First-principles data

Compound	System	Method	Remark	Total energy relative to the ferroelectric orthorhombic (Pca2_1) film [meV per formula unit]
tetragonal (P42/nmc) HfO2 with Be on 3.12% of the cation sites and compensating vacancies on 1.56% of the O sites	clamped to the polar phase's (001) plane at -2% biaxial strain, in its own lowest orientation, one quasi-random Hf31BeO63 cell	r2SCAN+rVV10	this method missed its lab check; the tetragonal cell is distorted, and is tetragonal only on average	22.1
vacancy-compensated Nd-doped Pca2₁ ZrO₂, Nd on 6.25% of cation sites and vacancies on 1.56% of O sites	Zr₃₀Nd₂O₆₃ SQS supercell, one configuration, matched to the polar phase's (111) plane at +2% biaxial strain, own lowest-energy orientation	HSE06 on r2SCAN+rVV10 geometries	not checked against measurements	0.0
ZrO₂ in the antipolar Pbca structure, dual-substituted on the cation sublattice with 6.25% Y and 6.25% Nb	Zr₂₈Y₂Nb₂O₆₄ SQS supercell, one configuration, matched to the polar phase's (001) plane at +2% biaxial strain, own lowest-energy orientation	r2SCAN+rVV10	not checked against measurements	-16.0
vacancy-compensated Sc-doped Pca2₁ Hf₀.₅Zr₀.₅O₂, Sc on 12.5% of cation sites and vacancies on 3.12% of O sites	Hf₁₄Zr₁₄Sc₄O₆₂ SQS supercell, one configuration, matched to the polar phase's (111) plane at 0% biaxial strain, own lowest-energy orientation	DFT (r2SCAN)	not checked against measurements	0.0
tetragonal (P42/nmc) ZrO2	clamped to the polar phase's (011) plane at -3% biaxial strain, in its own lowest orientation	DFT (PBEsol)	the same calculation in r2SCAN+rVV10 missed its lab check	-18.9
Ba-doped m-HfO₂ (P21/c), 6.25 cat% Ba, with 3.12% compensating O vacancies	Hf₃₀Ba₂O₆₂ SQS supercell, one configuration, matched to the polar phase's (001) plane at +2% biaxial strain, own lowest-energy orientation	DFT (PBEsol)	not checked against measurements; the monoclinic phase is strongly distorted	-42.1
antipolar orthorhombic (Pbca) HfO2 with Lu on 6.25% of the cation sites and compensating vacancies on 1.56% of the O sites	clamped to the polar phase's (111) plane at -2% biaxial strain, in its own lowest orientation, one quasi-random Hf30Lu2O63 cell	DFT (PBEsol)	not checked against measurements	-14.2
tetragonal (P42/nmc) HfO2 with In on 6.25% of the cation sites and compensating vacancies on 1.56% of the O sites	clamped to the polar phase's (001) plane at -2% biaxial strain, in its own lowest orientation, one quasi-random Hf30In2O63 cell	HSE06 on r2SCAN+rVV10 geometries	the same calculation in r2SCAN+rVV10 missed its lab check; the tetragonal cell is distorted, and is tetragonal only on average	38.1
Y/Nb co-doped tetragonal HfO₂ (P42/nmc) with 6.25% Y and 6.25% Nb on the cation sites	Hf₂₈Y₂Nb₂O₆₄ SQS supercell, one configuration, matched to the polar phase's (001) plane at 0% biaxial strain, own lowest-energy orientation	r2SCAN+rVV10	this method missed its lab check	55.6
tetragonal (P42/nmc) HfO2 with Ce on 12.5% of the cation sites	clamped to the polar phase's (111) plane at 0% biaxial strain, in its own lowest orientation, one quasi-random Hf28Ce4O64 cell	DFT (LDA)	the same calculation in r2SCAN+rVV10 missed its lab check; the tetragonal cell is distorted, and is tetragonal only on average	31.7
antipolar orthorhombic (Pbca) HfO2 with Y on 6.25% of the cation sites and compensating vacancies on 1.56% of the O sites	clamped to the polar phase's (001) plane at -2% biaxial strain, in its own lowest orientation, one quasi-random Hf30Y2O63 cell	DFT (LDA)	not checked against measurements	-38.7
antipolar Pbca phase of Hf₀.₅Zr₀.₅O₂ with Mg substituted on 6.25% of the cation sites and 3.12% of the O sites vacant for charge compensation	Hf₁₅Zr₁₅Mg₂O₆₂ SQS supercell, one configuration, matched to the polar phase's (111) plane at -2% biaxial strain, own lowest-energy orientation	HSE06 on r2SCAN+rVV10 geometries	not checked against measurements	-9.9
N-doped antipolar Pbca Hf₀.₅Zr₀.₅O₂ (3.12% of anion sites) with charge-compensating vacancies on 1.56% of the O sites	Hf₁₆Zr₁₆O₆₁N₂ SQS supercell, one configuration, matched to the polar phase's (111) plane at 0% biaxial strain, own lowest-energy orientation	DFT (r2SCAN)	not checked against measurements	-8.8
polar orthorhombic ZrO₂ (S.G. 29, Pca21), 1.56% O site vacancies, uncompensated	pseudomorphic to the polar phase's (001) plane biaxially strained by -2%, adopting its own minimum-energy orientation, Zr₃₂O₆₃ cell	HSE06 on r2SCAN+rVV10 geometries	not checked against measurements	-18.1
vacancy-compensated Sc-doped Pca2₁ HfO₂, Sc on 12.5% of cation sites and vacancies on 3.12% of O sites	Hf₂₈Sc₄O₆₂ SQS supercell, one configuration, matched to the polar phase's (001) plane at +2% biaxial strain, own lowest-energy orientation	DFT (r2SCAN)	not checked against measurements	-12.3
antipolar Pbca phase of ZrO₂ with Sc substituted on 12.5% of the cation sites and 3.12% of the O sites vacant for charge compensation	Zr₂₈Sc₄O₆₂ SQS supercell, one configuration, matched to the polar phase's (001) plane at -2% biaxial strain, own lowest-energy orientation	r2SCAN+rVV10	not checked against measurements; the polar phase is strongly distorted	-33.8
substoichiometric antipolar Pbca Hf₀.₅Zr₀.₅O₂ missing 1.56% of its oxygen atoms, with the vacancies uncompensated	Hf₁₆Zr₁₆O₆₃ SQS supercell, one configuration, matched to the polar phase's (001) plane at 0% biaxial strain, own lowest-energy orientation	DFT (LDA)	not checked against measurements	-17.5
t-phase Hf₀.₅Zr₀.₅O₂ (space group P42/nmc)	Hf₁₆Zr₁₆O₆₄ SQS supercell, one configuration, matched to the polar phase's (011) plane at +1% biaxial strain, own lowest-energy orientation	DFT (r2SCAN)	the same calculation in r2SCAN+rVV10 missed its lab check	60.6
antipolar Pbca phase of HfO₂ with Ca substituted on 6.25% of the cation sites and 3.12% of the O sites vacant for charge compensation	Hf₃₀Ca₂O₆₂ SQS supercell, one configuration, matched to the polar phase's (111) plane at 0% biaxial strain, own lowest-energy orientation	HSE06 on r2SCAN+rVV10 geometries	not checked against measurements	-15.0
vacancy-compensated Lu-doped Pca2₁ ZrO₂, Lu on 6.25% of cation sites and vacancies on 1.56% of O sites	Zr₃₀Lu₂O₆₃ SQS supercell, one configuration, matched to the polar phase's (111) plane at 0% biaxial strain, own lowest-energy orientation	DFT (PBEsol)	not checked against measurements	0.0
monoclinic (P21/c) Hf0.5Zr0.5O2 with Lu on 6.25% of the cation sites and compensating vacancies on 1.56% of the O sites	clamped to the polar phase's (111) plane at 0% biaxial strain, in its own lowest orientation, one quasi-random Hf15Zr15Lu2O63 cell	DFT (r2SCAN)	not checked against measurements; the monoclinic phase is strongly distorted	23.6
polar Pca2₁ ZrO₂ with anion-site N at 3.12% and charge-compensating O vacancies at 1.56% of the O sites	pseudomorphic to the polar phase's (111) plane biaxially strained by 0%, adopting its own minimum-energy orientation, Zr₃₂O₆₁N₂ cell	r2SCAN+rVV10	not checked against measurements	0.0
HfO₂ with the monoclinic P21/c structure and 6.25% cationic substitution by Ce	Hf₃₀Ce₂O₆₄ SQS supercell, one configuration, matched to the polar phase's (001) plane at +3% biaxial strain, own lowest-energy orientation	DFT (LDA)	not checked against measurements	-102.9
antipolar Pbca phase of Hf₀.₅Zr₀.₅O₂ with La substituted on 12.5% of the cation sites and 3.12% of the O sites vacant for charge compensation	Hf₁₄Zr₁₄La₄O₆₂ SQS supercell, one configuration, matched to the polar phase's (111) plane at +2% biaxial strain, own lowest-energy orientation	DFT (PBEsol)	not checked against measurements; the polar phase is strongly distorted	0.5
Er-doped m-HfO₂ (P21/c), 6.25 cat% Er, with 1.56% compensating O vacancies	Hf₃₀Er₂O₆₃ SQS supercell, one configuration, matched to the polar phase's (001) plane at 0% biaxial strain, own lowest-energy orientation	DFT (PBEsol)	not checked against measurements	-42.3
antipolar Pbca phase of ZrO₂ with Be substituted on 3.12% of the cation sites and 1.56% of the O sites vacant for charge compensation	Zr₃₁BeO₆₃ SQS supercell, one configuration, matched to the polar phase's (001) plane at 0% biaxial strain, own lowest-energy orientation	DFT (r2SCAN)	not checked against measurements	-6.5
Al-doped m-HfO₂ (P21/c), 12.5 cat% Al, with 3.12% compensating O vacancies	Hf₂₈Al₄O₆₂ SQS supercell, one configuration, matched to the polar phase's (111) plane at 0% biaxial strain, own lowest-energy orientation	HSE06 on r2SCAN+rVV10 geometries	not checked against measurements; a more distorted form of the stress-free polar phase is lower	-46.8
antipolar Pbca phase of HfO₂ with Sr substituted on 6.25% of the cation sites and 3.12% of the O sites vacant for charge compensation	Hf₃₀Sr₂O₆₂ SQS supercell, one configuration, matched to the polar phase's (001) plane at +2% biaxial strain, own lowest-energy orientation	DFT (LDA)	not checked against measurements	-32.1
charge-compensated Sc-doped tetragonal HfO₂ (P42/nmc) with Sc on 6.25% of cation sites and vacancies on 1.56% of O sites	Hf₃₀Sc₂O₆₃ SQS supercell, one configuration, matched to the polar phase's (111) plane at -1% biaxial strain, own lowest-energy orientation	DFT (LDA)	the same calculation in r2SCAN+rVV10 missed its lab check; the tetragonal cell is distorted, and is tetragonal only on average	31.9
antipolar Pbca phase of Hf₀.₅Zr₀.₅O₂ with Ba substituted on 3.12% of the cation sites and 1.56% of the O sites vacant for charge compensation	Zr₁₆Hf₁₅BaO₆₃ SQS supercell, one configuration, matched to the polar phase's (111) plane at -3% biaxial strain, own lowest-energy orientation	DFT (PBEsol)	not checked against measurements	-32.8
Be-doped m-Hf₀.₅Zr₀.₅O₂ (P21/c), 3.12 cat% Be, with 1.56% compensating O vacancies	Zr₁₆Hf₁₅BeO₆₃ SQS supercell, one configuration, matched to the polar phase's (001) plane at -2% biaxial strain, own lowest-energy orientation	HSE06 on r2SCAN+rVV10 geometries	not checked against measurements	-52.3
antipolar Pbca phase of ZrO₂ with Ga substituted on 6.25% of the cation sites and 1.56% of the O sites vacant for charge compensation	Zr₃₀Ga₂O₆₃ SQS supercell, one configuration, matched to the polar phase's (001) plane at -2% biaxial strain, own lowest-energy orientation	DFT (PBEsol)	not checked against measurements	-22.1